formula & space group & case & method & remark & result \\
\hline
fluorinated anatase TiO2(001), with 4.7 terminal F per nm² & - & etch step HCl(g) → Cl (on 1 Ti) + H (on 1 O), with the surface's Ti-F formed (HCl splitting its H-Cl bond, starting over Ti and O), 1.28 nm² cell & RPBE//r2SCAN+rVV10 & not checked against measurements & activation energy from the adsorbed state 0.23 eV; E$_{TS}$ − E$_{separated}$ reactants 0.63 eV; backward reaction barrier 0.39 eV; overall energy barrier (largest energy rise from any state to any later state) 0.63 eV \\
Cu & Fm$\bar{3}$m & (100) cleavage with Ge replacing Cu atoms at the fracture plane, 1 Ge per 4 primitive in-plane unit cells (planar density 3.92 × 10¹⁴ cm⁻²), electrically neutral cell, cleaved between layers initially 1.79 Å apart, Ge on the relaxed fracture surface & DFT (r2SCAN) & - & electron work function (of the face with Ge) 4.53 eV \\